Computed values

3R-niobium disulfide was studied in optB86b-vdW, where its exfoliation energy equals 27.5 meV/Å².